DFT results

1. ZrMoP (space group P-62m): PBEsol phonon-limited in-plane resistivity ρ$_{ab}$ at 300 K 76.34 μΩ·cm, phonon-limited electrical resistivity ρ$_c$ at 300 K 32.09 μΩ·cm, electron-phonon coupling constant λ 0.266, mean free path of electrons at 300 K 6.063 nm
2. Rh2CuAl4 (space group P4/mmm): r2SCAN phonon-limited in-plane resistivity ρ$_{ab}$ at 300 K 12.71 μΩ·cm, phonon-limited electrical resistivity ρ$_c$ at 300 K 15.23 μΩ·cm, electron-phonon coupling constant λ 0.550, mean free path of electrons at 300 K 7.182 nm
3. Sc$_2$Y$_2$Si$_2$N (space group I4/mmm), on the lattice of Y2Sc2Ge2N: r2SCAN phonon-limited in-plane resistivity ρ$_{ab}$ at 300 K 98.84 μΩ·cm, phonon-limited electrical resistivity ρ$_c$ at 300 K 156.2 μΩ·cm, electron-phonon coupling constant λ 0.610, mean free path of electrons at 300 K 2.030 nm
4. CuPtSr (space group P$\bar{6}$m2): r2SCAN phonon-limited in-plane resistivity ρ$_{ab}$ at 300 K 5.492 μΩ·cm, phonon-limited electrical resistivity ρ$_c$ at 300 K 17.48 μΩ·cm, electron-phonon coupling constant λ 0.135, mean free path of electrons at 300 K 23.71 nm
5. Ga$_4$CuNi$_2$ (space group I4/mmm): r2SCAN phonon-limited in-plane resistivity ρ$_{ab}$ at 300 K 12.05 μΩ·cm, phonon-limited electrical resistivity ρ$_c$ at 300 K 13.53 μΩ·cm, electron-phonon coupling constant λ 0.476, mean free path of electrons at 300 K 7.914 nm
6. Ga$_5$IrTi$_3$ (space group P$\bar{6}$2m), on the lattice of Zr3IrGa5: PBEsol phonon-limited in-plane resistivity ρ$_{ab}$ at 300 K 162.1 μΩ·cm, phonon-limited electrical resistivity ρ$_c$ at 300 K 111.0 μΩ·cm, electron-phonon coupling constant λ 0.657, mean free path of electrons at 300 K 1.743 nm
7. LaCaS$_2$ (space group R$\bar{3}$m): r2SCAN phonon-limited in-plane resistivity ρ$_{ab}$ at 300 K 32.63 μΩ·cm, phonon-limited electrical resistivity ρ$_c$ at 300 K 44.26 μΩ·cm, electron-phonon coupling constant λ 0.412, mean free path of electrons at 300 K 5.587 nm
8. MgHf4InN2 (space group P-6m2), on the lattice of MgTi4InN2: r2SCAN phonon-limited in-plane resistivity ρ$_{ab}$ at 300 K 31.95 μΩ·cm, phonon-limited electrical resistivity ρ$_c$ at 300 K 52.73 μΩ·cm, electron-phonon coupling constant λ 0.443, mean free path of electrons at 300 K 6.785 nm
9. W2Ru3Ir3 (space group P-6m2): r2SCAN phonon-limited in-plane resistivity ρ$_{ab}$ at 300 K 10.84 μΩ·cm, phonon-limited electrical resistivity ρ$_c$ at 300 K 10.78 μΩ·cm, electron-phonon coupling constant λ 0.245, mean free path of electrons at 300 K 14.78 nm
10. Al$_2$Ga$_3$Lu (space group P$\bar{3}$m1): r2SCAN phonon-limited in-plane resistivity ρ$_{ab}$ at 300 K 12.58 μΩ·cm, phonon-limited electrical resistivity ρ$_c$ at 300 K 24.67 μΩ·cm, electron-phonon coupling constant λ 0.305, mean free path of electrons at 300 K 16.17 nm
11. NbTiZrN$_3$ (space group P312): r2SCAN phonon-limited in-plane resistivity ρ$_{ab}$ at 300 K 48.84 μΩ·cm, phonon-limited electrical resistivity ρ$_c$ at 300 K 53.02 μΩ·cm, electron-phonon coupling constant λ 0.741, mean free path of electrons at 300 K 2.470 nm
12. SrPdCd4 (space group P-6m2), on the lattice of SrPdAg4: PBEsol phonon-limited in-plane resistivity ρ$_{ab}$ at 300 K 16.44 μΩ·cm, phonon-limited electrical resistivity ρ$_c$ at 300 K 11.42 μΩ·cm, electron-phonon coupling constant λ 0.474, mean free path of electrons at 300 K 8.492 nm
13. PdPtNb$_2$ (space group I4/mmm): r2SCAN phonon-limited in-plane resistivity ρ$_{ab}$ at 300 K 12.76 μΩ·cm, phonon-limited electrical resistivity ρ$_c$ at 300 K 11.40 μΩ·cm, electron-phonon coupling constant λ 0.447, mean free path of electrons at 300 K 7.195 nm
14. Ir$_2$Ru (space group I4/mmm), on the lattice of RuPt2: PBEsol phonon-limited in-plane resistivity ρ$_{ab}$ at 300 K 7.668 μΩ·cm, phonon-limited electrical resistivity ρ$_c$ at 300 K 10.02 μΩ·cm, electron-phonon coupling constant λ 0.503, mean free path of electrons at 300 K 6.255 nm
15. ZnCuNiLa (space group R3m): r2SCAN phonon-limited in-plane resistivity ρ$_{ab}$ at 300 K 28.20 μΩ·cm, phonon-limited electrical resistivity ρ$_c$ at 300 K 70.48 μΩ·cm, electron-phonon coupling constant λ 0.698, mean free path of electrons at 300 K 3.935 nm
16. Al$_3$RuMo$_2$ (space group P6$_3$/mmc): r2SCAN phonon-limited in-plane resistivity ρ$_{ab}$ at 300 K 51.46 μΩ·cm, phonon-limited electrical resistivity ρ$_c$ at 300 K 32.45 μΩ·cm, electron-phonon coupling constant λ 0.409, mean free path of electrons at 300 K 4.059 nm
17. Mg3TaRh4 (space group R-3m): r2SCAN phonon-limited in-plane resistivity ρ$_{ab}$ at 300 K 8.917 μΩ·cm, phonon-limited electrical resistivity ρ$_c$ at 300 K 11.81 μΩ·cm, electron-phonon coupling constant λ 0.124, mean free path of electrons at 300 K 20.99 nm
18. YRu2GeP (space group I4mm): r2SCAN phonon-limited in-plane resistivity ρ$_{ab}$ at 300 K 20.81 μΩ·cm, phonon-limited electrical resistivity ρ$_c$ at 300 K 9.112 μΩ·cm, electron-phonon coupling constant λ 0.269, mean free path of electrons at 300 K 10.44 nm
19. MgHf2Zn (space group P4mm): r2SCAN phonon-limited in-plane resistivity ρ$_{ab}$ at 300 K 33.57 μΩ·cm, phonon-limited electrical resistivity ρ$_c$ at 300 K 38.42 μΩ·cm, electron-phonon coupling constant λ 0.493, mean free path of electrons at 300 K 4.799 nm
20. AlZnAu$_2$Li (space group P3m1), on the lattice of MgAu2ZnAl: r2SCAN phonon-limited in-plane resistivity ρ$_{ab}$ at 300 K 16.00 μΩ·cm, phonon-limited electrical resistivity ρ$_c$ at 300 K 10.70 μΩ·cm, electron-phonon coupling constant λ 0.622, mean free path of electrons at 300 K 8.150 nm
21. TiNbC$_2$ (space group P4/mmm): PBEsol phonon-limited in-plane resistivity ρ$_{ab}$ at 300 K 16.11 μΩ·cm, phonon-limited electrical resistivity ρ$_c$ at 300 K 14.74 μΩ·cm, electron-phonon coupling constant λ 0.512, mean free path of electrons at 300 K 6.470 nm
22. GaHf$_2$N (space group R3m), at 2.5 GPa: r2SCAN phonon-limited in-plane resistivity ρ$_{ab}$ at 300 K 18.84 μΩ·cm, phonon-limited electrical resistivity ρ$_c$ at 300 K 36.90 μΩ·cm, electron-phonon coupling constant λ 0.379, mean free path of electrons at 300 K 7.421 nm
23. Zr2CO (space group R-3m), -0.5% uniaxial strain along [0001]: PBEsol phonon-limited in-plane resistivity ρ$_{ab}$ at 300 K 11.84 μΩ·cm, phonon-limited electrical resistivity ρ$_c$ at 300 K 31.49 μΩ·cm, electron-phonon coupling constant λ 0.458, mean free path of electrons at 300 K 7.894 nm
24. AlAuTa (space group P4/nmm): r2SCAN phonon-limited in-plane resistivity ρ$_{ab}$ at 300 K 21.13 μΩ·cm, phonon-limited electrical resistivity ρ$_c$ at 300 K 72.89 μΩ·cm, electron-phonon coupling constant λ 0.506, mean free path of electrons at 300 K 5.214 nm
25. Sn$_4$RhIr (space group P4/mmm): r2SCAN phonon-limited in-plane resistivity ρ$_{ab}$ at 300 K 15.45 μΩ·cm, phonon-limited electrical resistivity ρ$_c$ at 300 K 18.02 μΩ·cm, electron-phonon coupling constant λ 0.436, mean free path of electrons at 300 K 9.144 nm
26. Ag$_3$Au$_2$Mg$_3$ (space group P$\bar{6}$2m): r2SCAN phonon-limited in-plane resistivity ρ$_{ab}$ at 300 K 7.801 μΩ·cm, phonon-limited electrical resistivity ρ$_c$ at 300 K 7.124 μΩ·cm, electron-phonon coupling constant λ 0.283, mean free path of electrons at 300 K 17.07 nm
27. AuTi$_4$SiC$_2$ (space group P$\bar{6}$m2): r2SCAN phonon-limited in-plane resistivity ρ$_{ab}$ at 300 K 36.26 μΩ·cm, phonon-limited electrical resistivity ρ$_c$ at 300 K 70.56 μΩ·cm, electron-phonon coupling constant λ 0.887, mean free path of electrons at 300 K 5.521 nm
28. In$_2$V$_3$TaC$_2$ (space group P3m1): r2SCAN phonon-limited in-plane resistivity ρ$_{ab}$ at 300 K 32.53 μΩ·cm, phonon-limited electrical resistivity ρ$_c$ at 300 K 67.28 μΩ·cm, electron-phonon coupling constant λ 0.593, mean free path of electrons at 300 K 4.160 nm
29. Au2AgZn4 (space group R-3m), on the lattice of Au2CuZn4: PBEsol phonon-limited in-plane resistivity ρ$_{ab}$ at 300 K 6.207 μΩ·cm, phonon-limited electrical resistivity ρ$_c$ at 300 K 11.12 μΩ·cm, electron-phonon coupling constant λ 0.342, mean free path of electrons at 300 K 16.36 nm
30. AgAu$_2$Y$_3$ (space group P4/mmm): r2SCAN phonon-limited in-plane resistivity ρ$_{ab}$ at 300 K 24.21 μΩ·cm, phonon-limited electrical resistivity ρ$_c$ at 300 K 28.85 μΩ·cm, electron-phonon coupling constant λ 0.490, mean free path of electrons at 300 K 5.275 nm
31. La$_2$Mg$_3$Ca (space group P4/mmm): r2SCAN phonon-limited in-plane resistivity ρ$_{ab}$ at 300 K 62.78 μΩ·cm, phonon-limited electrical resistivity ρ$_c$ at 300 K 56.31 μΩ·cm, electron-phonon coupling constant λ 0.355, mean free path of electrons at 300 K 4.583 nm
32. Pt3Zn (space group I4/mmm): r2SCAN phonon-limited in-plane resistivity ρ$_{ab}$ at 300 K 39.84 μΩ·cm, phonon-limited electrical resistivity ρ$_c$ at 300 K 45.20 μΩ·cm, electron-phonon coupling constant λ 0.720, mean free path of electrons at 300 K 3.071 nm